compound, space group, case, method, remark, result
Ti2HfCN2, P-3m1, "neutral Hf vacancy, 24-atom cell", PBEsol, -, density of states within about 0.4 eV of the Fermi energy 0.218 states/eV per atom
TaNb2WC2, P3m1, "neutral Ta vacancy, 24-atom cell", LDA, -, density of states within about 0.4 eV of the Fermi energy 0.451 states/eV per atom
ZrNi4As2, P42/mnm, "Al substituting for Ni, 12.5% Al", r2SCAN, -, density of states within about 0.4 eV of the Fermi energy 0.533 states/eV per atom
InSbSe3, -, "neutral Se vacancy (next to 4 In and 2 Sb) in a sheet, 20-atom cell", PBEsol, doubtful, density of states within about 0.4 eV of the Fermi energy 0.178 states/eV per atom
AlCoMnSi, #216, "Bi_Si, on 1 of 8 sublattice sites", WC, doubtful, density of states within about 0.4 eV of the Fermi energy 0.633 states/eV per atom
WZrN2, #187, "neutral Zr_i, simulation box of 32 atoms", PBEsol, -, density of states within about 0.4 eV of the Fermi energy 0.400 states/eV per atom
Ga4SeS2Te3, #8, -, PBE+D3, -, density of states within about 0.4 eV of the Fermi energy 0.270 states/eV per atom
VWS4, #187, "Fe_W, on 1 of 4 sublattice sites", PBE+D3(BJ), -, density of states within about 0.4 eV of the Fermi energy 0.454 states/eV per atom; near-EF spin polarization 10.53 %; M_tot per cell 3.874 μ_B; largest local magnetic moment (spin contribution) 1.315 μ_B